Formula & Symmetry & Theory & Result & expt. \\
\hline
half-Heusler RhScTe & - & HSE06 & calculated E$_{g}$^dir 0.99 eV & - \\
Sr2NiMoO6 & I4/m & r2SCAN+U & calculated E$_{g}$^dir 2.58 eV & - \\
UCaSr$_{2}$O$_{6}$ & P2$_{1}$/c & HSE06 & calculated E$_{g}$^dir 4.17 eV & - \\
CsTiVF6 & Imma & r2SCANh & calculated E$_{g}$^dir 1.18 eV; calculated band gap including spin-orbit coupling 1.13 eV; crystal density 3.91 g/cm^3; formation energy ΔE$_{cp}$ relative to the most competing phases -5 meV per atom & - \\
stannite-type SnFeAg$_{2}$S$_{4}$ & - & HSE06 & calculated E$_{g}$^dir 1.71 eV & - \\
Mn$_{2}$LuO$_{5}$ & Pbam & HSE06 & calculated E$_{g}$^dir 3.02 eV; calculated band gap including spin-orbit coupling 2.83 eV & - \\
AuAsS & P2$_{1}$/m & HSE06 & calculated E$_{g}$^dir 0.82 eV & - \\
willemite (zinc silicate) & - & HSE06 & calculated E$_{g}$^dir 4.83 eV & band gap = 5.4 eV (willemite) \\
platinum(IV) sulfide (PtS$_{2}$) & P$\bar{3}$m1 & HSE06+D3 & calculated E$_{g}$^dir 1.42 eV; calculated band gap including spin-orbit coupling 0.78 eV; crystal density 8.42 g/cm^3; formation energy ΔE$_{cp}$ relative to the most competing phases -47 meV per atom & band gap = 0.95 eV, density = 7.83 g/cm³ \\
chalcopyrite CdSnP2 & I-42d & HSE06 & calculated E$_{g}$^dir 1.14 eV & band gap = 1.17 eV (chalcopyrite, 298 K, direct) \\
CuLa$_{3}$SiSe$_{7}$ & P6$_{3}$ & HSE06 & calculated E$_{g}$^dir 2.49 eV & - \\
InBiTe & Pnma & HSE06 & calculated E$_{g}$^dir 1.07 eV & - \\
SrZnSbF & P4/nmm & HSE06 & calculated E$_{g}$^dir 0.56 eV & - \\
HfGe$_{2}$O$_{6}$ & C2/c & HSE06 & calculated E$_{g}$^dir 6.00 eV & - \\
WSb$_{14}$O$_{24}$ & P1 & r2SCANh & calculated E$_{g}$^dir 4.00 eV; calculated band gap including spin-orbit coupling 3.89 eV; crystal density 5.31 g/cm^3; formation energy ΔE$_{cp}$ relative to the most competing phases 74 meV per atom & - \\
HfCa$_{6}$O$_{8}$ & Fm$\bar{3}$m & HSE06 & calculated E$_{g}$^dir 5.85 eV; calculated band gap including spin-orbit coupling 5.80 eV & - \\
InZn$_{2}$NaTe$_{4}$ & I$\bar{4}$ & HSE06 & calculated E$_{g}$^dir 1.50 eV; calculated band gap including spin-orbit coupling 1.22 eV; crystal density 4.88 g/cm^3; formation energy ΔE$_{cp}$ relative to the most competing phases 42 meV per atom & - \\
InAlO3 & P63/mmc & HSE06 & calculated E$_{g}$^dir 4.44 eV; crystal density 5.83 g/cm^3; formation energy ΔE$_{cp}$ relative to the most competing phases 36 meV per atom & - \\
LiHf2N3 & Cmcm & HSE06 & calculated E$_{g}$^dir 1.54 eV & - \\
thortveitite-type In2Ge2O7 & C2/m & HSE06 & calculated E$_{g}$^dir 3.82 eV & band gap = 4.43 eV \\
Ag$_{2}$SrGeS$_{4}$ & I222 & HSE06 & calculated E$_{g}$^dir 1.66 eV & - \\
BaV2O6 & C222 & HSE06 & calculated E$_{g}$^dir 4.40 eV; calculated band gap including spin-orbit coupling 4.34 eV & - \\
Cu$_{2}$Sr$_{4}$O$_{7}$ & P2$_{1}$/c & HSE06 & calculated E$_{g}$^dir 2.44 eV; calculated band gap including spin-orbit coupling 2.41 eV; crystal density 5.43 g/cm^3; formation energy ΔE$_{cp}$ relative to the most competing phases 37 meV per atom & - \\
Ga$_{2}$FeSe$_{4}$ & P$\bar{4}$2m & r2SCAN & calculated E$_{g}$^dir 1.04 eV & - \\